Calculated properties

r2SCAN + Landauer transport run on Mn substituting for Ru at the Σ9 (221)[1-10] symmetric tilt grain boundary in CsCl-type RuAl, 3.75 solute atoms per nm² (remark: this method missed its lab check on pure metals' clean boundaries; what a magnetic solute adds depends strongly on the functional; may not be converged) finished: specific resistance, ↑ spin channel only = 2.61 fΩ m², spin-down channel area-specific resistance = 2.80 fΩ m²